CGe2Si2Sn (space group Pm), (1,1) superlattice by DFT-r2SCAN -> volume 19.2 Å³/atom
LiNbPbRu (space group F-43m) by DFT-PBEsol -> volume 16.0 Å³/atom
CsRbH2Te2 (space group Pm), 1 + 1 superlattice by SevenNet-0 (machine-learned potential) -> volume 36.9 Å³/atom
N2Sc3Y3Zn2 (space group R-3m), (2,2) superlattice by PET-MAD-S 1.6 (machine-learned potential) -> volume 19.0 Å³/atom
SnTe2Zn (space group R-3m), (1,1) superlattice by DFT (LDA) -> volume 25.5 Å³/atom
GeSi3Sr4 (space group Pmm2) by DFT-r2SCAN -> volume 28.0 Å³/atom
Fe4Mn2SiSn (space group P4/mmm), (1,1) superlattice by WC -> volume 11.7 Å³/atom
PbSn2S2Te (space group Cmc21) by PET-MAD-S 1.6 (machine-learned potential) -> volume 30.9 Å³/atom
Ti4V (space group I4/m) by DFT-PBEsol -> volume 15.8 Å³/atom
NbP2 (space group C2/m) by DFT-r2SCAN -> volume 16.0 Å³/atom
Cr2Rh (space group Fd-3m) by PET-OMat-S (machine-learned potential) -> volume 12.4 Å³/atom
BaMgSr2 (space group P4mm) by DFT-HSE06 -> volume 49.8 Å³/atom